ωB97M(2)//PBE0-D3(BJ) run on gaseous Fe(mmp)2, mmp: 1-methoxy-2-methyl-2-propoxo finished: ET − EQ = 10.3 kJ/mol
ωB97M-V//PBE0-D3(BJ) run on gaseous Fe(triaz)2, triaz: 1,3-diisopropyltriazenido finished: ET − EQ = 27.8 kJ/mol
ωB97M-V//PBE0-D3(BJ) run on gaseous Fe(dmamp)2, dmamp: 1-dimethylamino-2-methyl-2-propoxo (remark: a ground state's spin is unsure) finished: ET − EQ = 12.9 kJ/mol, energy of the broken-symmetry singlet relative to the quintet = 64.3 kJ/mol
ωB97M(2)//PBE0-D3(BJ) run on gaseous WBr2 (remark: a ground state's spin is unsure) finished: ET − EQ = 20.4 kJ/mol, energy of the broken-symmetry singlet relative to the quintet = 56.5 kJ/mol
ωB97M-V//PBE0-D3(BJ) run on gaseous Fe(dmae)2, dmae: 2-dimethylaminoethoxo (remark: a ground state's spin is unsure) finished: ET − EQ = 13.0 kJ/mol, energy of the broken-symmetry singlet relative to the quintet = 64.7 kJ/mol
ωB97M(2)//PBE0-D3(BJ) run on gaseous Fe(guan)2, guan: N,N'-diisopropyl-2-dimethylamidoguanidinato finished: ET − EQ = -0.6 kJ/mol